hexagonal Cu1 S7 Si1 Y3 [P6$_{3}$, no. 173], vacant sulfur site, 6c (0.11, 0.58, 0.74) by r2SCAN with HSE06 band edges (remark: further charges may be stable) => transition level above valence band (+2/0) 1.31 eV, transition level below conduction band (+2/0) 1.44 eV
ZnBe2Se3 [Cc], Zn on Se's site, site 4a at 0.1 0.42 0.37 by r2SCAN with HSE06 band edges (remark: further charges may be stable) => transition level above valence band (+2/+1) 1.32 eV, transition level below conduction band (+2/+1) 2.21 eV, transition level above valence band (+1/0) 1.90 eV, transition level below conduction band (+1/0) 1.64 eV, transition level above valence band (0/-1) 2.44 eV, transition level below conduction band (0/-1) 1.10 eV
Si2N2O [Cmc21], C on N's site next to a vacancy of N by HSE06 hybrid DFT (remark: C_N–v_N(+1) can rearrange into a lower defect; C_N–v_N can rearrange into a lower defect) => transition level above valence band (+2/+1) 0.47 eV, transition level below conduction band (+2/+1) 6.14 eV
monoclinic Fe1 P1 Se1(010) surface [P2$_{1}$/c, no. 14], terminated by PSe over Fe, from the bulk band edges by r2SCAN meta-GGA => electron affinity 4.7 eV
LuAlO3 [Pnma], (100) surface, ending in 2 O over Lu, from the bulk band edges by HSE06 hybrid DFT => ionization energy 7.8 eV
triclinic Co1 F12 P2 [P-1, no. 2] by HSE06 hybrid DFT => theoretical layer band gap 5.34 eV
triclinic Au1 Cu1 F4(011) surface [P-1, no. 2], terminated by half a plane of Cu over F, from the bulk band edges by r2SCAN meta-GGA => ionization energy 7.8 eV
trigonal Mg2 Na14 Te9 [P-3, no. 147], vacant magnesium site by r2SCAN+rVV10 with HSE06 band edges (remark: further charges may be stable) => zero phonon line (electron capture at charge -1) 1.16 eV, relaxation energy (electron capture at charge -1) 0.51 eV, mean phonon energy (electron capture at charge -1) 19 meV, lower bound on the Huang Rhys factor (electron capture at charge -1) 27.3, classical barrier to nonradiative capture (electron capture at charge -1) 0.21 eV, emission peak if radiative (electron capture at charge -1) 0.65 eV
alpha-quartz SiO2 [P3221], Mg on Si's site by HSE06 hybrid DFT (remark: the host may rearrange around Mg_Si(+1); a lower state of Mg_Si(+1) may be missing; shallow levels aren't counted) => highest stable charge 1 e
BaSeF6 [R-3m], (10-10) surface, ending in F over 2 F and BaSe, from the bulk band edges by HSE06 hybrid DFT => ionization energy 7.4 eV
Cd4OS3 [Pmn21], (110) surface, ending in CdO over Cd, from the bulk band edges by HSE06 hybrid DFT => electron affinity 4.6 eV
orthorhombic Au1 Ba1 La1 Se2 Te1 [Cmcm, no. 63], vacant selenium site by DD-RSH-CAM (remark: further charges may be stable) => transition level above valence band (+2/0) 0.62 eV, transition level below conduction band (+2/0) 1.30 eV
rhombohedral Al4 Ce1 Ge2 Pt1(10-14) surface [R-3m, no. 166], terminated by Al over Al and Ge by r2SCAN meta-GGA => moment within spheres of topmost atoms (Ce) 1.04 μB
Co3Ga2Al [P4/mmm], (100) surface, ending in 3 Co over Ga2Al by r2SCAN meta-GGA => work function 4.4 eV
Mg6SeS5 [C2/m], Eu on Mg's site, site 8j at 0.24 0.33 0.75 by r2SCAN with HSE06 band edges => transition level above valence band (+1/0) 1.43 eV, transition level below conduction band (+1/0) 2.11 eV
triclinic Al1 Cu4 Ga3 Se8(112) surface [P1, no. 1], terminated by Cu$_{2}$GaAlSe$_{4}$ over Cu$_{2}$Ga$_{2}$Se$_{4}$, from the bulk band edges by r2SCAN meta-GGA => electron affinity 4.4 eV
FeTe [Cmme] by r2SCAN+rVV10 => exfoliation energy 20.8 meV/Å², exfoliation energy 84 meV/atom, layer ionisation energy 4.60 eV, layer electron affinity 3.99 eV
LaPd2Ga1.5Sb0.5 [P4/nmm], random alloy by r2SCAN meta-GGA => formation energy -0.9 eV/atom
α′-FeCo, isolated Cu solute atom by r2SCAN meta-GGA (remark: it replaces Fe; with a chemical potential of -0.43 eV for the replaced atom) => heat of solution from its element 0.40 eV
rhombohedral Pb1 Sn1 Te2 [R3m, no. 160], nitrogen substitutional on tellurium, Wyckoff position 3a (0, 0, 0.77) by HSE06 hybrid DFT => transition level above valence band (0/-1) 0.00 eV, transition level below conduction band (0/-1) 0.53 eV
NaAg2 [Fd-3m], (100) surface, ending in half a plane of Ag over Na by r2SCAN meta-GGA => surface energy 0.7 J/m2
tetragonal Au2 Ca1 O4 [I4$_{1}$/a, no. 88], thulium substitutional on calcium, chemical potentials set by the host's decomposition products by r2SCAN with HSE06 band edges (remark: further charges may be stable) => formation energy with Fermi level in mid gap 0.59 eV
orthorhombic Al$_{2}$S$_{3}$ (aluminum sulfide) [Cmc2$_{1}$, no. 36] by HSE06 hybrid DFT => theoretical layer band gap 4.19 eV
KMnO4 [Pnma, #62], (100)-oriented surface, outermost layer KO, subsurface O, from the bulk band edges by HSE06 hybrid DFT => ionization energy 7.8 eV